First-principles data

vdW-DF-C09 run on GaYO3 in No. 221 finished: lowest optical phonon at the zone centre (negative if imaginary) = -152.2 cm⁻¹
BLYP run on Sn4NiPd in No. 123 finished: lowest optical phonon at the zone centre (negative if imaginary) = 54.12 cm⁻¹
CHGNet 0.3.0 (machine-learned potential) run on nickeline (nickel arsenide) in No. 194, +0.75% biaxial strain in the (0001) plane finished: lowest optical phonon at the zone centre (negative if imaginary) = 56.33 cm⁻¹
PET-OMat-S (machine-learned potential) run on Ir4MnNb5 in No. 123 finished: lowest optical phonon at the zone centre (negative if imaginary) = 31.34 cm⁻¹
PET-OMAD-S (machine-learned potential) run on ordered BeSiP1.5As0.5 in No. 5 finished: lowest optical phonon at the zone centre (negative if imaginary) = 146.7 cm⁻¹
HSE06 run on Ru3Ge in No. 194 finished: lowest optical phonon at the zone centre (negative if imaginary) = -125.8 cm⁻¹
PET-OMat-S (machine-learned potential) run on Ni12Pt3Mn in No. 123 finished: lowest optical phonon at the zone centre (negative if imaginary) = 65.44 cm⁻¹
rev-vdW-DF2 run on Bi2CuAgO2S2 in No. 115 finished: lowest optical phonon at the zone centre (negative if imaginary) = -85.87 cm⁻¹, onset of strong absorption (10 per μm) = 1.647 eV, reflectance at 589 nm = 37.57 %, refractive index at 589 nm = 3.794, extinction coefficient at 589 nm = 1.151, refractive index at 193 nm = 1.904
PBEsol run on ordered Ta0.5Nb0.5N in No. 44, -1% biaxial strain in the (001) plane finished: lowest optical phonon at the zone centre (negative if imaginary) = 198.6 cm⁻¹
r2SCAN run on Ir5CoSi3 in No. 119 (remark: doubtful: the run may have ended in a false, metastable or unconverged electronic or spin state) finished: lowest optical phonon at the zone centre (negative if imaginary) = -418.6 cm⁻¹
HSEsol+SOC run on CrTa2 in No. 139 finished: lowest optical phonon at the zone centre (negative if imaginary) = 126.2 cm⁻¹
PET-MAD-S 1.6 (machine-learned potential) run on Cu2HgSbS4 in No. 121 finished: lowest optical phonon at the zone centre (negative if imaginary) = 45.86 cm⁻¹
EAM (force field) run on AlPt2Pd in No. 123 finished: lowest optical phonon at the zone centre (negative if imaginary) = 95.92 cm⁻¹
PET-MAD-S 1.6 (machine-learned potential) run on BaSrSnS4 in P21/m finished: lowest optical phonon at the zone centre (negative if imaginary) = -63.88 cm⁻¹
PBEsol run on ZnSnSe3 in R-3 finished: lowest optical phonon at the zone centre (negative if imaginary) = 47.44 cm⁻¹
LDA run on hcp magnesium, +1% biaxial strain in the (0001) plane (remark: doubtful: the k-mesh, or the interpolation on it, may be too coarse) finished: lowest optical phonon at the zone centre (negative if imaginary) = 130.7 cm⁻¹
PET-OMat-S (machine-learned potential) run on CrTaTi4B4 in No. 156 finished: lowest optical phonon at the zone centre (negative if imaginary) = -56.34 cm⁻¹
HSE06+D3(BJ) run on C4H8N10S8 in No. 2 finished: lowest optical phonon at the zone centre (negative if imaginary) = 42.07 cm⁻¹
MACE-MPA-0 (machine-learned potential) run on IrBa4S6 in No. 167 finished: lowest optical phonon at the zone centre (negative if imaginary) = 36.96 cm⁻¹
PET-OMat-S (machine-learned potential) run on PdSc2Sb3 in No. 115 finished: lowest optical phonon at the zone centre (negative if imaginary) = 28.44 cm⁻¹
HSE06 run on Hg2Al3 in P-3m1 finished: lowest optical phonon at the zone centre (negative if imaginary) = 34.45 cm⁻¹
r2SCAN run on IrNbCa2O6 in No. 225 finished: lowest optical phonon at the zone centre (negative if imaginary) = -223.0 cm⁻¹
SevenNet-l3i5 (machine-learned potential) run on In6NiCuPd8 in No. 139 finished: lowest optical phonon at the zone centre (negative if imaginary) = 17.22 cm⁻¹
HSE06 run on AlMn2V3 in No. 123 finished: lowest optical phonon at the zone centre (negative if imaginary) = 136.3 cm⁻¹